First-principles data

## sodium chromium tin sulfide Na2Cr2SnS6 [C2/m, monoclinic]
r2SCAN results
spacing between the uppermost valence band and the next one of like spin: 0.00 eV

## Rb2U2HfSe6 [C2/m]
r2SCAN+rVV10 results
spacing between the uppermost valence band and the next one of like spin: 0.00 eV

## lead vanadium bromide Pb3VBr8 [R-3m, rhombohedral]
r2SCAN+U+rVV10 results
spacing between the uppermost valence band and the next one of like spin: 0.04 eV

## BaCaMn2O5 [P4/mmm]
r2SCAN+U results
spacing between the uppermost valence band and the next one of like spin: 0.00 eV

## rubidium copper magnesium bromide Rb3CuMg2Br9 [C2/m, monoclinic]
r2SCAN+rVV10 results
spacing between the uppermost valence band and the next one of like spin: 0.00 eV

## manganese rhodium tantalum oxide MnRhTaO6 [P42nm, tetragonal]
r2SCAN+U results
spacing between the uppermost valence band and the next one of like spin: 0.00 eV

## C5H9Br4FeN2 [P21, monoclinic]
r2SCAN+rVV10 results
spacing between the uppermost valence band and the next one of like spin: 0.02 eV

## cobalt(II) pyroarsenate (Co2As2O7) [P1, triclinic]
r2SCAN+U results
spacing between the uppermost valence band and the next one of like spin: 0.00 eV

## weberite-type Ag2MgFeF7
r2SCAN+U results
spacing between the uppermost valence band and the next one of like spin: 0.00 eV

## zinc iron fluoride ZnFeF5 [P21/c, monoclinic]
r2SCAN+U results
spacing between the uppermost valence band and the next one of like spin: 0.02 eV

## sodium barium neptunium oxide Na2BaNp2O7 [I4/mmm, tetragonal]
r2SCAN results
spacing between the uppermost valence band and the next one of like spin: 0.67 eV

## V2Si2O7 [P-1, triclinic]
r2SCAN+U results
spacing between the uppermost valence band and the next one of like spin: 0.17 eV

## potassium barium neptunium oxide KBa4Np3O12 [Im-3m, cubic]
r2SCAN results
spacing between the uppermost valence band and the next one of like spin: 0.01 eV

## cobalt fluoride hydroxide (Co(OH)F) [R3m, rhombohedral]
r2SCAN+U+rVV10 results
spacing between the uppermost valence band and the next one of like spin: 0.00 eV

## Ca3ReO6 [P21/c]
r2SCAN results
spacing between the uppermost valence band and the next one of like spin: 0.00 eV

## TlAg2CaCl8 [P2/m]
r2SCAN+rVV10 results
spacing between the uppermost valence band and the next one of like spin: 0.07 eV

## GdHPo [P-6m2]
r2SCAN results
spacing between the uppermost valence band and the next one of like spin: 0.00 eV

## K3Co2Cl2F5 [Imm2, orthorhombic]
r2SCAN+U results
spacing between the uppermost valence band and the next one of like spin: 0.00 eV

## PbZnNiO4 [Imma]
r2SCAN+U results
spacing between the uppermost valence band and the next one of like spin: 0.21 eV

## Cu2CoO3 [Pmmn]
r2SCAN+U results
spacing between the uppermost valence band and the next one of like spin: 0.02 eV

## cesium titanium fluoride CsTiF4 [P4/nmm, tetragonal]
r2SCAN+U results
spacing between the uppermost valence band and the next one of like spin: 0.00 eV

## strontium titanium fluoride Sr2TiF7 [P21/c, monoclinic]
r2SCAN+U results
spacing between the uppermost valence band and the next one of like spin: 0.00 eV

## lithium americium bromide Li2AmBr6 [P-31m, trigonal]
r2SCAN+rVV10 results
spacing between the uppermost valence band and the next one of like spin: 0.28 eV

## barium cerium chromium sulfide Ba3CeCrS6 [R-3c, rhombohedral]
r2SCAN+rVV10 results
spacing between the uppermost valence band and the next one of like spin: 0.04 eV
E_VBM − E_VBM(opposite spin): 1.82 eV

## barium manganese plutonium oxide Ba4MnPu3O12 [Fmm2, orthorhombic]
r2SCAN results
spacing between the uppermost valence band and the next one of like spin: 0.02 eV

## potassium magnesium uranium sulfide K3Mg2US6 [C2/m, monoclinic]
r2SCAN results
spacing between the uppermost valence band and the next one of like spin: 0.53 eV
E_VBM − E_VBM(opposite spin): 0.58 eV

## silver chromium fluoride Ag2CrF8 [P-1, triclinic]
r2SCAN results
spacing between the uppermost valence band and the next one of like spin: 0.00 eV

## SrCaCr(PO4)2 [P-1, triclinic]
r2SCAN+U results
spacing between the uppermost valence band and the next one of like spin: 0.39 eV

## sodium mercury zinc fluoride Na2HgZnF8 [P-1, triclinic]
r2SCAN results
spacing between the uppermost valence band and the next one of like spin: 0.63 eV

## gadolinium yttrium oxide Gd3YO6 [Cmc21, orthorhombic]
r2SCAN results
spacing between the uppermost valence band and the next one of like spin: 0.04 eV

## CmI3 [R-3, rhombohedral]
r2SCAN+rVV10 results
spacing between the uppermost valence band and the next one of like spin: 0.04 eV

## yttrium iron plutonium oxide Y2FePuO8 [Cmmm, orthorhombic]
r2SCAN+U results
spacing between the uppermost valence band and the next one of like spin: 0.01 eV